zinc-blende gallium phosphide, Ti(Ga) defect, charge +1, atom: P with 1 Ti at 2.39 Å and 3 Ga at 2.39 Å, 2.4 Å from the defect by r2SCAN ΔSCF (remark: such values missed their lab check, which had only other elements; one k-point can split like atoms by about 0.3 eV) → P 2p XPS chemical shift relative to the defect-free host 0.16 eV, initial-state component of the phosphorus 2p XPS chemical shift, referenced to the defect-free host 0.19 eV, core-hole screening component of the phosphorus 2p XPS chemical shift vs. the defect-free crystal -0.03 eV
cubic indium phosphide (F-43m), O(P)–O(P) complex, charge 0, atom: P with 4 In at 2.54 to 2.74 Å, 4.3 Å from the defect by r2SCAN ΔSCF (remark: such values missed their lab check, which had only other elements; one k-point can split like atoms by about 0.3 eV) → P 2p XPS chemical shift relative to the defect-free host -0.31 eV, initial-state component of the phosphorus 2p XPS chemical shift, referenced to the defect-free host -0.24 eV, core-hole screening component of the phosphorus 2p XPS chemical shift vs. the defect-free crystal -0.07 eV
HfSiO4 (hafnium silicate) (I4_1/amd), P(Si)–Si(Hf) complex, charge +1, atom: P with 4 O at 1.51 to 1.56 Å, part of the defect by HSE06 ΔSCF on r2SCAN geometries (remark: such values missed their lab check, which had only other elements) → P 2p XPS chemical shift vs. P on the Si site (q = +1) -0.61 eV